MS-B86bl run on TaTiCo₃Cu (R3m), +1.6% uniaxial strain along [0001] finished: electronic DOS in a window of about ±0.2 eV centered on the Fermi energy = 1.145 states/eV per atom
r2SCAN+rVV10 run on Ti₆NO (R3̄) finished: electronic DOS in a window of about ±0.2 eV centered on the Fermi energy = 0.527 states/eV per atom
PBEsol run on Mo₅Al₂C₂N (R3̄m), at 10 GPa finished: electronic DOS in a window of about ±0.2 eV centered on the Fermi energy = 0.757 states/eV per atom
r2SCAN run on HfTi2Ga4 (Immm), at 16 GPa finished: electronic DOS in a window of about ±0.2 eV centered on the Fermi energy = 0.380 states/eV per atom